Calculated properties

Within DFT (r2SCAN), the tantalum vanadium carbide TaVC<sub>2</sub> (R-3m) is found to have a maximum local moment m<sub>max</sub> of 0.57 μB, a net magnetization of 0.00 T, a magnitude of the spin polarisation P at the Fermi energy of 0.00 % and an energy of the lowest non-ferromagnetic order relative to the ferromagnetic state of -11 meV per magnetic atom.
Within DFT (r2SCAN), the samarium copper silicide Sm<sub>3</sub>CuSi<sub>2</sub> (Pnma) (remark: 4f moments left out) is found to have a maximum local moment m<sub>max</sub> of 0.20 μB, a net magnetization of 0.14 T, a magnitude of the spin polarisation P at the Fermi energy of 28 % and an energy of the lowest non-ferromagnetic order relative to the ferromagnetic state of 7 meV per magnetic atom.
Within r2SCAN+U, SrLaMnSbO6 (Pc) is found to have a maximum local moment m<sub>max</sub> of 4.21 μB, a net magnetization of 0.00 T and an energy of the lowest non-ferromagnetic order relative to the ferromagnetic state of -14 meV per magnetic atom.
the silver scandium fluoride Ag<sub>6</sub>ScF<sub>12</sub> (R-3) was studied in DFT (r2SCAN) (remark: the magnetic order is undecided), where its maximum local moment m<sub>max</sub> equals 0.32 μB, its net magnetization equals 0.12 T and its energy of the lowest non-ferromagnetic order relative to the ferromagnetic state equals 4 meV per magnetic atom.
Within r2SCAN+rVV10, FeCo3Al2 (P4/mmm) is found to have a maximum local moment m<sub>max</sub> of 3.02 μB, a net magnetization of 0.90 T, a magnitude of the spin polarisation P at the Fermi energy of 42 % and an energy of the lowest non-ferromagnetic order relative to the ferromagnetic state of 21 meV per magnetic atom.
Zr2Mn3Ir (P63/mmc) was studied in DFT (r2SCAN), where its maximum local moment m<sub>max</sub> equals 3.28 μB, its net magnetization equals 0.00 T, its magnitude of the spin polarisation P at the Fermi energy equals 0.00 % and its energy of the lowest non-ferromagnetic order relative to the ferromagnetic state equals -21 meV per magnetic atom.
CuMnTeO<sub>6</sub> (Pc) was studied in r2SCAN+U, where its maximum local moment m<sub>max</sub> equals 2.67 μB, its net magnetization equals 0.25 T and its energy of the lowest non-ferromagnetic order relative to the ferromagnetic state equals -3 meV per magnetic atom.
the magnesium nickel tantalum oxide Mg<sub>2</sub>Ni<sub>2</sub>Ta<sub>2</sub>O<sub>9</sub> (P-3c1) was studied in r2SCAN+U, where its maximum local moment m<sub>max</sub> equals 1.71 μB, its net magnetization equals 0.00 T and its energy of the lowest non-ferromagnetic order relative to the ferromagnetic state equals -3 meV per magnetic atom.
Within r2SCAN+rVV10, the cesium vanadium arsenide Cs<sub>2</sub>VAs<sub>2</sub> (Ibam) (remark: the magnetic order is undecided) is found to have a maximum local moment m<sub>max</sub> of 1.33 μB, a net magnetization of 0.00 T and an energy of the lowest non-ferromagnetic order relative to the ferromagnetic state of -1 meV per magnetic atom.
Within DFT (r2SCAN), intermetallic TiFe<sub>7</sub> (Im-3m) is found to have a maximum local moment m<sub>max</sub> of 2.71 μB, a net magnetization of 1.87 T and a magnitude of the spin polarisation P at the Fermi energy of 58 %.
CuMg14ZnO16 (Pmmm) was studied in r2SCAN+U, where its maximum local moment m<sub>max</sub> equals 0.67 μB, its net magnetization equals 0.00 T and its energy of the lowest non-ferromagnetic order relative to the ferromagnetic state equals -23 meV per magnetic atom.
the nickel vanadium oxide Ni<sub>4</sub>V<sub>2</sub>O<sub>9</sub> (P-3c1) was studied in r2SCAN+U, where its maximum local moment m<sub>max</sub> equals 1.66 μB, its net magnetization equals 0.00 T and its energy of the lowest non-ferromagnetic order relative to the ferromagnetic state equals -9 meV per magnetic atom.